Calculated properties

- WPb2(0001) slab in P6_222, 12.7 Å film: LDA theoretical band gap 0.00 eV
- RbYS2 in R-3m, (11-20) surface, 8.2 Å film: PBEsol ionization energy 4.53 eV
- KSbS2(001) slab in C2/c, 5.9 Å film: r²SCAN electron affinity 3.34 eV
- ScNbSi2(100) slab in Pmn2_1, 3.7 Å film: PBE (remark: doubtful: the gap is so narrow that the bands may be crossed or inverted) theoretical smallest direct gap 0.066 eV
- příbramite (copper antimony diselenide), (010) surface, 6.1 Å film: PBEsol electron affinity 4.07 eV; vs experiment: CuSbSe2 (Pnma): electron affinity 3.84 eV (hydrazine solution-processed film, from valence band edge plus gap)
- cadmium antimonide (CdSb) in Pbca, (010) surface, 12.4 Å film: r²SCAN ionization energy 4.62 eV
- bismuth oxyselenide (Bi2O2Se) in I4/mmm, (101) surface, 7.3 Å film: LDA ionization energy 4.95 eV; vs experiment: Bi2O2Se (I4/mmm): ionisation energy 5.1 eV (n-type, valence band level)
- Sc2AlN3 in Immm, neutral N vacancy defect (Vac_N) (site 1 of 2), 30-atom cell, from the pure elements: RPBE (remark: doubtful: it includes the strain energy of another functional's geometry) defect formation energy 2.85 eV